Simulation summary

Q: What does r2SCAN+rVV10 give for a Cl atom (in CH3AlCl; bonded to Al; accepting an H bond from O) of the adsorbed product of the step O-H* + AlMe2Cl → O-AlMeCl* + CH4 on hydroxyl-covered (0001) face of alpha-Al₂O₃ bearing 15.3 bridged OH groups per square nanometre (surface coverage 0.73 nm⁻²) (remark: the product may have lower forms)?
A: The length of the Cl–Al bond is 2.38 angstrom, the hydrogen-bond distance to the H of the donor O–H group is 2.05 angstrom and the height along the surface normal, measured from the adsorbate-free slab's topmost heavy atom is 2.6 angstrom.

Q: What does r2SCAN+rVV10//rev-vdW-DF2 give for Al(CH₃)₃F* + TiF₃* -> Al(CH₃)₂F* + Ti(CH₃)F₃* on Al-terminated Al₃Ti (110) (remark: the same calculation in rev-vdW-DF2 missed its lab check; may include the slab's own magnetism)?
A: The E_act vs. separately adsorbed reactants is 0.26 eV.

Task: estimate the LC-ωPBE-D3(BJ)/SMD//B3LYP-D4 result for the aqueous reaction of HF with Si(NH₂)₃–NHSiF₃ (a molecular model of silicon nitride) to cleave the Si–N linkage (3 extra explicit H2O, [etchant] = 1 M, associative pathway) (remark: this method missed its lab check; the change with temperature is unreliable; probably overstates the barrier, as another protonated group would leave first; ωB97M-V's Si-N barriers are far below those from measured etch rates).
Answer: log10 of the per-bond transition state theory rate in s⁻¹ at 80 °C in 1 M etchant -0.4

Q: What does HSE06 give for an O vacancy holding two H in amorphous In-Zn oxide (In:Zn = 5:1) (remark: a learned potential made the glass; not checked against measurements)?
A: The standard deviation of the easiest single hop's barrier height over sites, for H hopping from metal to metal in charge state 0 is 0.22 eV.

Task: estimate the ωB97M-V//ωB97X-D3(BJ) result for the gas-phase reaction MoO2Br2 + cyclo[NHSiH2NHSiH2] → MoO(cyclo[NSiH2NHSiH2])(OH)Br2 (second reactant: a molecular model of a silazane ring of two Si; surface modeled: silicon nitride).
Answer: κ_Eck at 100 °C for the highest-lying TS 3.3, κ_Eck at 200 °C for the highest-lying TS 2, κ_Eck at 300 °C for the highest-lying TS 1.6 and κ_Eck at 400 °C for the highest-lying TS 1.4

Task: estimate the r2SCAN with semicore states result for an O atom (bonded to 2 In, 1 Ga and 1 Zn at 1.88 to 2.36 Å) in amorphous oxide with a metal composition of In:Ga:Zn = 2:2:1 (quenched, defect-free, sample ID 2) (remark: such values missed their lab check; a learned potential made the glass).
Answer: ¹⁷O C_Q -2.53 MHz

Q: What does HSE06 on r2SCAN+rVV10 geometries give for a 5-layer stack of WSe2 in AbA CaC AbA BaB AcA stacking (stacking notation starts at the bottom, capitals mark anions) (remark: not checked against measurements)?
A: The E_CBM(0.53 Γ→K) − E_vac (top side) is -3.663 eV, the projected weight of the lowest-energy conduction band state on layer 1 from the bottom is 9 %, the projected weight of the lowest-energy conduction band state on layer 2 from the bottom is 29 %, the projected weight of the lowest-energy conduction band state on layer 3 from the bottom is 33 %, the projected weight of the lowest-energy conduction band state on layer 4 from the bottom is 23 % and the projected weight of the lowest-energy conduction band state on layer 5 from the bottom is 6 %.

Task: estimate the B2GP-PLYP-D3(BJ)//ωB97X-D3(BJ) result for the gas-phase dissociation MgH(NEtMe) → Mg(NEtMe) + H (remark: not checked against measurements).
Answer: ΔE_diss(0 K) 2.88 eV

Q: What does RPBE//rev-vdW-DF2 give for the reaction Ta(N(CH3)2)3(NH3)* → Ta(N(CH3)2)3* + NH3* on N-terminated ε-TaN(10-11) (remark: this method puts whole depositions too far uphill)?
A: The reaction energy for separately adsorbed reactants and products is -1.29 eV.

Q: What does rev-vdW-DF2 + harmonic transition-state theory give for out-diffusion of hydrogen at the C54-TiSi₂(111) surface with Si termination (axes a < b < c, 1.5 H atoms/nm², from its most stable site up to 2.15 Å deep to that on the surface, no tunneling) (remark: not checked against measurements; the clean surface is partly reconstructed; almost no barrier, so only a formal rate)?
A: The log₁₀(k/s⁻¹) at 200 °C is 13.0, the log₁₀(k/s⁻¹) at 300 °C is 13.0 and the log₁₀(k/s⁻¹) at 400 °C is 13.1.

Q: What does rev-vdW-DF2 give for the surface reaction cyclo[CH₂CH₂CH₂CH₂CH₂CH](ads) → cyclo[CH₂CH₂CH₂CH₂CHCH](ads) + H(ads) on Mo(110)?
A: The r(C···H) of the scissile bond in the transition structure is 1.50 angstrom, the absolute value of the transition-state imaginary frequency, frozen slab is 886 cm-1, the net Bader charge of the adsorbate at the transition state is -0.65 e and the zero-point energy contribution to the forward activation barrier is -0.16 eV.

Q: What does r2SCAN + Boltzmann transport with a constant relaxation time give for ScPtSi (space group Pnma) (r²SCAN meta-GGA geometry, axes labelled c, a, b from longest to shortest) (remark: this method missed its lab check on Hall coefficients for a constant mean free path; so anisotropic that a polycrystal's value can lie far from the mean)?
A: The ordinary RH at 295 K (H ∥ a, low-field limit, negative if electron-like) is 5.68 ×10⁻¹⁰ m³/C, the low-field Hall coefficient R0 for H ∥ b at T = 295 K is 1.22 ×10⁻¹⁰ m³/C, the low-field ordinary RH (295 K, H ∥ c) is 2.72 ×10⁻¹⁰ m³/C and the ordinary RH at 295 K (low-field limit, directional average, negative if electron-like) is 3.21 ×10⁻¹⁰ m³/C.

Q: What does transition-state theory on r2SCAN+rVV10 (no better than guessing on published processes) give for the initial uptake of tetrakis(ethylmethylamido)hafnium after the inhibitor 3-hexyne (100 Pa; a layer with a one-molecule gap in each cell wherever it stays) on bare tungsten(110) versus amorphous SiO₂, OH coverage 4.1 nm⁻² (p_precursor = 10 Pa) (remark: this method missed its lab check on sticking probabilities; first steps on ideal surfaces, not a film's selectivity; one patch of a glass that a learned potential made; the slab has a lower form; this approach missed its lab check on selectivity; uptake on SiO2 may be too high; uptake on W(110) is rough)?
A: The log10[uptake rate on W(110) / uptake rate on SiO₂] at 150 °C is -6.4, the log10[uptake rate on W(110) / uptake rate on SiO₂] at 250 °C is -7.3 and the log10[uptake rate on W(110) / uptake rate on SiO₂] at 350 °C is -7.9.

Q: What does r2SCAN+rVV10 give for tricarbonyl(trimethylenemethane)ruthenium adsorbed on a full inhibitor layer of pivalic acid (bound by tBuCOOH + NH2* → C5H9O2* + NH3; 3.4 per nm²), less one molecule per cell, on a-Si₃N₄ slab terminated by NH₂ (4.3 nm⁻²) and NH (4.3 nm⁻²) (simulation cell cross-section 1.16 nm²) (remark: not checked against measurements; one patch of a glass that a learned potential made; the slab has a lower form)?
A: The molecular E_ads, negative for exothermic adsorption is -0.72 eV.

Q: What does r2SCAN give for Al on Zr's site next to C on O's site in monoclinic ZrO2 (space group P21/c) (charge +3, at a 3-fold site of O, C1 symmetry, atom: the defect's C, with 2 O and 1 Al as neighbours)?
A: The highest single-atom vibrational wavenumber with all other atoms frozen is 1204 cm-1, the single-atom vibrational frequency along the axis of intermediate stiffness with all other atoms frozen is 1081 cm-1 and the single-atom vibrational frequency in the softest direction with all other atoms frozen is 523 cm-1.

Q: What does LAK ΔSCF on r2SCAN geometries give for an In atom (neighbours O at 2.05, 2.06, 2.07 and 2.11 Å; nearest metal Ga at 2.89 Å; 2.97 Å from the defect) at an O vacancy (charge +2; the missing O was bonded to 2 In and 2 Zn; nearest metals Zn at 1.9 Å, Zn at 2.3 Å, In at 2.3 Å, In at 3.0 Å and Zn at 3.3 Å) in amorphous InGaZnO4 of low density (4.75 g/cm³) (remark: not checked against measurements; a learned potential made the glass; the structure isn't a minimum in HSE06; includes a lasting rearrangement of the glass; without the cell's charged background, about 0.2 eV higher per unit of positive charge)?
A: The XPS chemical shift ΔEb of the In 3d level relative to its mean in the defect-free film is 0.02 eV.

Q: What does r2SCAN give for a pair made of a C-on-Si substitution and a Hf-on-Si substitution in alpha-quartz SiO₂ (charge 0, C1 symmetry, atom: the defect's C, with 4 O as neighbours) (remark: the structure may be metastable in r2SCAN)?
A: The highest single-atom vibrational wavenumber with all other atoms frozen is 998 cm-1, the single-atom vibrational frequency along the axis of intermediate stiffness with all other atoms frozen is 943 cm-1 and the single-atom vibrational frequency in the softest direction with all other atoms frozen is 901 cm-1.

Task: estimate the r2SCAN result for AlN (wurtzite) ((0001) film, -3% biaxial strain, homogeneous polarization switching via the h-BN-like structure) (remark: the same calculation in r2SCAN+rVV10 missed its lab check; real films switch at far lower fields).
Answer: intrinsic coercive field from max. dE/dP along the path, forward switching 53.9 MV/cm and Ec,int from the path's maximum slope, backward direction 54.0 MV/cm

Q: What does r2SCAN with HSE06 band edges give for Pt in an interstitial position in A-La₂O₃ (remark: a lower state may be missing; an unsure finite-size correction)?
A: The zero-phonon line (ZPL) for electron capture at q = +4 is 3.53 eV, the lattice relaxation energy for electron capture by the +4 charge state is 1.63 eV, the average vibrational quantum for electron capture by a centre of charge +4 is 55 meV, the lower bound on the HR factor for electron capture at charge +4 is 29.9, the classical nonradiative multiphonon (NMP) barrier for electron capture in charge state +4 is 0.55 eV and the emission FWHM at 300 K for electron capture in charge state +4 is 0.79 eV.

Q: What does transition-state theory on HSE06-D3(BJ)//r2SCAN+rVV10 give for tetrakis(dimethylamido)hafnium adsorbed on a full inhibitor layer of butylphosphonic acid (bound by BuPO3H2 + OH* → PC4H10O3* + H2O; 4.7 per nm²) on amorphous Ta2O5 with 4.7 OH per nm² (1.27 nm² cell, gas at 10 Pa) (remark: not checked against measurements; one patch of a glass that a learned potential made; the slab has a lower form; with estimated vibrations)?
A: The base-10 logarithm of the equilibrium fractional coverage of the intact adsorbate at 250 °C, without reactions is -9.2.

Q: What does r2SCAN+rVV10 give for one gold atom on free-standing monolayer 1H-MoS₂ with oxygen in place of one sulfur of the upper face (transition state for permeation through the layer)?
A: The z (mid-plane of the sheet = 0) is -0.10 angstrom, the q_Bader(Au) is -0.15 e, the μ_Au (Hirshfeld) is 0.07 Bohr magnetons, the total spin magnetic moment is 1 Bohr magnetons, the shortest Au-S distance is 2.33 angstrom and the shortest Au-Mo distance is 2.44 angstrom.

Q: What does r2SCAN give for V_O + N near the interface of a-Al₂O₃ on a-InGaZnO₄ (distance from interface 1 into the amorphous Al₂O₃: 2.0 Å) (remark: one site in one model; shallow levels aren't counted; includes a wider rearrangement of the stack)?
A: The stable defect charge at EF − EV = 0, with EV that of a-InGaZnO₄ is 3 e and the charge state of lowest formation energy at the conduction band minimum of amorphous InGaZnO₄ is -1 e.

Q: What does r2SCAN+rVV10 give for a surface Ru atom (bonded to 9 Ru, and to Si of the adsorbate; 1.2 Å below the adsorbate-free surface's top heavy atom) beside intact adsorbed SiCl2 on (0001) face of ruthenium with 25% of its hcp hollows filled by oxygen in a 2×2 superstructure (surface coverage 0.99 nm⁻²) (remark: a bond of the surface opens)?
A: The Ru-Ru bond length (min) is 2.55 angstrom, the maximum Ru–Ru bond length is 2.84 angstrom and the Ru(surface)-Si(adsorbate) bond distance is 2.32 angstrom.

Q: What does LDA give for In-substituted AlN in the layered hexagonal phase, kept flat, with In at 50% cation-site occupancy (zero stress, one Al₂₄In₂₄N₄₈ special quasirandom structure (SQS)) (remark: not checked against measurements)?
A: The cell parameter a is 3.478 angstrom and the c is 4.577 angstrom.

Q: What does ωB97M-V//ωB97X-D3(BJ) give for gaseous AlMe(NMe3) (name: methyl(trimethylamine)aluminium) (remark: not checked against measurements)?
A: The ionization energy without geometry relaxation is 6.35 eV and the ionization energy (adiabatic) is 6.02 eV.

Task: estimate the PBEsol result for rock salt AlN with Mg on 25% of the cation sites and Zr on 25% of the cation sites (stress-free, one quasi-random Al24Mg12Zr12N48 cell) (remark: the same calculation in r2SCAN+rVV10 missed its lab check).
Answer: energy above the wurtzite phase -17.5 meV per formula unit

Q: What does r2SCAN+rVV10 give for t-phase ZrO₂ (P42/nmc) with 6.25% Ga (cation-site basis) and 1.56% compensating O vacancies (O-site basis) (Zr₃₀Ga₂O₆₃ SQS supercell, one configuration, matched to the polar phase's (111) plane at -3% biaxial strain, own lowest-energy orientation) (remark: the tetragonal cell is distorted, and is tetragonal only on average)?
A: The average QTAIM atomic charge of Ga is 2.01 e, the average QTAIM atomic charge of Zr is 2.69 e and the average QTAIM atomic charge of O is -1.34 e.

Q: What does r2SCAN+rVV10 give for Hf₀.₅Zr₀.₅O₂ (polar orthorhombic, Pca2_1) co-doped with La on 3.12% and Ga on 3.12% of cation sites, with charge-compensating vacancies on 1.56% of the O sublattice (0 GPa, one Hf₁₅Zr₁₅LaGaO₆₃ quasirandom supercell, lowest of the unconstrained ferroelectric switching paths found, 32 formula units) (remark: the saddle is unconfirmed)?
A: The VTS per cation is 33.95 Å^3 and the calculated energy band gap (at the transition state) is 4.27 eV.

Task: estimate the r2SCAN result for Al diffusing by the vacancy mechanism in HfN (space group Fm3̄m) (Hf-site substitutional–vacancy pair, vacancy also on the Hf site) (remark: not checked against measurements; activation energies built on it missed their lab check).
Answer: Em (3D) 4.32 eV and energy of the highest solute–vacancy exchange transition state above the lowest-energy solute–vacancy pair 1.98 eV

Q: What does ωB97M-V without VV10//ωB97X-D3(BJ) give for gaseous Te(NMe2)(OH) (name: (dimethylamido)(hydroxo)tellurium)?
A: The dipole moment is 1.67 D.

Task: estimate the LDA result for wurtzite-structure AlN containing 8.33 at.% magnesium and 8.33 at.% zirconium relative to total cations ((0001)-oriented film at -2% biaxial strain, single Al₄₀Mg₄Zr₄N₄₈ special quasirandom structure, monodomain) (remark: not checked against measurements).
Answer: elastic modulus C11 371 GPa, elastic modulus C12 169 GPa, elastic modulus C13 126 GPa, elastic modulus C33 345 GPa and elastic modulus C44 90 GPa

Task: estimate the PBE0-D3(BJ)//ωB97X-D3(BJ) result for dissociative electron attachment to gas-phase RuFCl yielding RuCl⁻ + F (remark: not checked against measurements).
Answer: minimum energy thermochemically required for the reaction at 0 K 3.48 eV